Simulation summary

According to PBEsol, α-Li2O (+4.5% strain along [111], no Poisson relaxation) has a hole effective mass (harmonic mean over directions) of 1.382 m_e, an elastic strain energy of 6.250 meV atom⁻¹ and a uniaxial stress (+ tensile, − compressive) of 6.032 GPa.
At the PBEsol level, Mg2K2AsP (P2_1/m) ((2+2) SL) shows a compression modulus of 30 GPa.
According to PBEsol, SnRaLiNaSe4 (I-4) (uniaxial [001] strain of +3.6%) has an ε(0) of 10.7.
At the r²SCAN level, Be3Hg2S5 (R3m) shows a heat of formation of -0.69 eV/atom.
According to HSE06, ZnSbP (P3m1) (remark: doubtful: it includes the strain energy of another functional's geometry) has a heat of formation of 0.16 eV/atom.
At the r²SCAN level, Mg4ZnS4Te (I-4) shows a heat of formation of -1.37 eV/atom.
According to PBEsol, V2HfC2 (R-3m) has a resistivity ρ at 300 K of 30.0 uOhm cm.
At the HISS level, AlFe4VSi2 (R-3m) (biaxial ε_∥ = -0.75%, (10-10) plane) shows a softest optical mode frequency at q = 0 (negative if unstable) of 242.1 cm-1.